Simulation summary

Calculations on CsRb4CuP2 (P63/mmc) with r²SCAN+rVV10 yield an average electron effective mass of 0.31 m₀.
With DFT-r2SCAN, we obtain for Ag6SbAsS6 (R3) an average electron effective mass of 0.46 m₀.
With r²SCAN+U+rVV10, we obtain for Rb3MnCl5 (I4/mcm) an average electron effective mass of 25.00 m₀.
Calculations on MgSn5Te6 (C2/m) with r²SCAN+rVV10 yield an average electron effective mass of 0.22 m₀.
With r²SCAN+rVV10, we obtain for K2NbBr4Cl2 (C2/m) an average electron effective mass of 2.10 m₀.
With r²SCAN+U, we obtain for MgNiPdO4 (Imma) an average electron effective mass of 0.97 m₀.
With DFT-r2SCAN, we obtain for ZnAuO2 (P-1) an average electron effective mass of 0.44 m₀.
With r²SCAN+rVV10, we obtain for C6H14ClNO3Zn (P-1) an average electron effective mass of 1.70 m₀.
Calculations on C10H12Cl4MnN2 (P-1) with r²SCAN+rVV10 yield an average electron effective mass of 16.00 m₀.
With DFT-r2SCAN, we obtain for Ba4ZrTi3O12 (I4mm) an average electron effective mass of 0.73 m₀.
Calculations on CaTi(BO3)2 (R-3) with DFT-r2SCAN yield an average electron effective mass of 7.30 m₀.
With r²SCAN+U, we obtain for MgV3O8 (P21/c) an average electron effective mass of 5.50 m₀.
With r²SCAN+rVV10, we obtain for KNaCe2S4 (Imma) an average electron effective mass of 0.88 m₀.
With DFT-r2SCAN, we obtain for CsUVO6 (P21/c) an average electron effective mass of 6.00 m₀.
With DFT-r2SCAN, we obtain for Ce3NpO8 (R-3m) an average electron effective mass of 13.00 m₀.
Calculations on CsBeP (C2/m) with r²SCAN+rVV10 yield an average electron effective mass of 0.76 m₀.